At the r2SCAN meta-GGA level, Ga₁₆Co₃Zr₄ (P4/mmm, #123) shows a wavelength (dip in reflectance) of 490 nm and a reflectance (dip in reflectance) of 50 %.
At the r2SCAN+rVV10 level, RhPtS₄ (C2/m, #12) shows a wavelength (dip in reflectance) of 720 nm and a reflectance (dip in reflectance) of 37 %.